Simulation summary

formula; symmetry; case; functional; typical Zn–Zn nearest-neighbor distance [Å]; typical nearest-neighbor distance from Zn to Al [Å]; typical Al–Al nearest-neighbor distance [Å]
Al; Fm-3m; randomly placed Zn atoms on Al sites, 12.0 per 100 lattice sites; DFT (PBEsol); 2.82; 2.80; 2.82